When silicon at an interstitial site in Ge4S3Se (P-1, no. 2) (atomically ordered alloy) is calculated with DD-RSH-CAM, the distance between Si and its nearest neighbor S in the +4 charge state is 2.14 Å, the distance between Si and its nearest neighbor S in the +2 charge state is 2.13 Å, the distance between Si and its nearest neighbor S in the 0 charge state is 2.14 Å and the distance between Si and its nearest neighbor S in the -2 charge state is 2.11 Å.